Calculated properties

## LaIrPtP2 in P4/nmm, No. 129
DFT-r2SCAN results
V/N: 17.5 A^3/atom